First-principles data

Mg2ZnO3 (space group Immm), neutral Zn vacancy, under +1.5% of biaxial strain in the (001) plane ({110} on the underlying cubic axes), 30-atom cell, from the pure elements / RPBE (remark: doubtful: it includes the strain energy of another functional's geometry) / ΔE$_f$ 4.30 eV
Ge2SiN4 (space group I-42d), neutral Si-on-Ge antisite, 28-atom cell, from the pure elements / PBE+D3(BJ) (remark: doubtful: it includes the strain energy of another functional's geometry) / ΔE$_f$ -2.39 eV
sulvanite copper niobium sulfide, neutral antisite Nb on the Cu sublattice, 32-atom cell, μ$_i$ = μ$_i$(pure element) / PBEsol / ΔE$_f$ 1.27 eV
fcc iridium, neutral interstitial O, 27-atom cell, μ$_i$ = μ$_i$(pure element) / PBEsol (remark: doubtful) / ΔE$_f$ 3.16 eV
ordered TiSi$_{0.875}$Ge$_{0.125}$ (space group #10), neutral vacant Si site (site 2 of 5), 32-atom cell, μ$_i$ = μ$_i$(pure element) / LDA (remark: doubtful: it includes the strain energy of another functional's geometry) / ΔE$_f$ 2.18 eV
SnSi7Ge8 (space group P1), neutral Si vacancy (site 6 of 7), 32-atom cell, from the pure elements / r2SCAN (remark: doubtful: it includes the strain energy of another functional's geometry) / ΔE$_f$ 2.93 eV
SnBi$_2$Sb$_2$Te$_7$ (space group #164), neutral antisite Sn on the Bi sublattice, 36-atom cell, μ$_i$ = μ$_i$(pure element) / PBE+D3(BJ) / ΔE$_f$ 0.10 eV
LiNbO2 (space group P63/mmc), neutral O vacancy, 32-atom cell, from the pure elements / PBEsol (remark: doubtful: it includes the strain energy of another functional's geometry) / ΔE$_f$ 5.88 eV
ordered Ge$_{0.5}$Si$_{0.5}$O$_2$ (space group #13), neutral vacant Si site, 24-atom cell, μ$_i$ = μ$_i$(pure element) / r2SCAN (remark: doubtful: it includes the strain energy of another functional's geometry) / ΔE$_f$ 14.57 eV
NbWC$_2$ (space group #187), neutral antisite W on the Nb sublattice, 32-atom cell, μ$_i$ = μ$_i$(pure element) / r2SCAN / ΔE$_f$ 1.64 eV
niobium monoxide (space group #221), neutral vacant O site, O-rich case, periodic cell with 24 atoms / r2SCAN+rVV10 (remark: doubtful: it includes the strain energy of another functional's geometry) / ΔE$_f$ 6.02 eV
CrMnO$_4$ (space group #65), neutral vacant Mn site, 24-atom cell, μ$_i$ = μ$_i$(pure element) / PBEsol / ΔE$_f$ 6.33 eV
LaTi$_3$Si$_4$ (space group #6), neutral vacant Si site (site 2 of 4), 32-atom cell, μ$_i$ = μ$_i$(pure element) / PET-OMat-S (machine-learned potential) / ΔE$_f$ 0.96 eV
Hf3ZrMo8 (space group R3m), neutral Mo vacancy (site 2 of 4), 36-atom cell, from the pure elements / PBEsol / ΔE$_f$ 3.33 eV
SnPtS$_2$Se$_2$ (space group #156), neutral antisite Sn on the Se sublattice (next to 3 Pt), 24-atom cell, μ$_i$ = μ$_i$(pure element) / LDA (remark: doubtful: it includes the strain energy of another functional's geometry) / ΔE$_f$ 0.84 eV
Ti$_2$NbN$_3$ (space group #2), neutral vacant Nb site, 24-atom cell, μ$_i$ = μ$_i$(pure element) / LDA / ΔE$_f$ 2.22 eV